| crystal | symmetry | system | method | result |
|---|---|---|---|---|
| ordered Ga₀.₅In₀.₅N | P4̄m2, tetragonal | - | WC | mean atomic volume 14 Å³/atom |
| SrGeCO | P3m1, trigonal | - | PBE+D3(BJ) | harmonic average of the effective mass of holes over crystal directions 1.923 m0 |
| SnSrHf2O6 | P4/mmm | at 12 GPa | DFT (PBE) | mean atomic volume 13 Å³/atom |
| ordered LiMg₀.₅Cd₀.₅ | Fm3̄m, cubic | - | MS2 | electronic DOS in a window of about ±0.2 eV centered on the Fermi energy 0.349 states/eV per atom; average Fermi velocity 9.923 10⁵ m/s |